Within PBEsol, the band of the O-H stretch of weakly hydrogen-bonded OH bonded to Si (the higher in wavenumber of 2 such; 2 modes per cell) at the reacting site before the step O-H* + SiMe3(NC4H8) → O-SiMe2(NC4H8)* + CH4 on α-cristobalite SiO₂(101) slab bearing 4.9 single silanols (≡Si-OH) per square nanometer of surface (A_cell = 1.6 nm²) (remark: not checked against measurements) is found to have a surface-normal component of the infrared intensity per cell of 2.9 km/mol.